First-principles data

PW91 gives orthorhombic La₄N₂S₃ [Pnnm] a directionally averaged hole effective mass (harmonic mean) of 1.240 m0.

PBE+D3(BJ) gives nevskite (BiSe) (ε_biax = +0.5% in the (0001) plane) a lattice parameter a of 4.238 Å, a c-axis lattice parameter of 22.48 Å, a density of 8.204 g/cm³, a mean nearest-neighbor separation of 2.937 Å, a shortest Se–neighbor distance in the first coordination shell of 2.874 Å and a longest Se bond length in the first coordination shell of 3.091 Å. In the lab, unstrained BiSe (P-3m1) shows a = 5.99 Å (298 K) and a density of 7.98 g/cm³.